Q: What does MS2 give for Hf1 Nb1 Pd1 Ti1 (space group P4mm) (remark: doubtful: it includes the strain energy of another functional's geometry)?
A: The formation energy is -0.33 eV per atom.